compound; space group; theory; lowest optical-branch frequency at the BZ center (negative for an imaginary mode) [cm-1]; ⟨ε∞⟩; directionally averaged long-wavelength refractive index; birefringence (ne − no)
Rb2TaSCl5; I4mm; DFT-r2SCAN; 17.85; 3.094; 1.759; 0.065